First-principles data

TiO₂ (anatase, (101) surface, no adsorbates), ordered monolayer of the carboxylic acid C12H25NO2 (R-COOH → RCOO* + H*, R = 11-aminoundecyl, H* on a surface anion), 5.17 molecules per nm², 2 per cell | rev-vdW-DF2 (remark: not checked against measurements) | per-molecule reaction energy ΔE_r (from the uncoated surface and gaseous reactant, ΔE_r < 0 favorable): -2.17 eV | area-normalized reaction energy with respect to the uncoated substrate and the vapor (negative values favorable): -11.2 eV/nm²
clean Al(111), ordered monolayer of the phosphonic acid C7H9O3P (R-PO(OH)2 → RPO3H* + ½ H2, R = benzyl), 3.63 molecules per nm², 1 per cell | rev-vdW-DF2 (remark: not checked against measurements; a thicker slab binds a little more weakly) | per-molecule reaction energy ΔE_r (from the uncoated surface and gaseous reactant, ΔE_r < 0 favorable): -2.83 eV | area-normalized reaction energy with respect to the uncoated substrate and the vapor (negative values favorable): -10.3 eV/nm²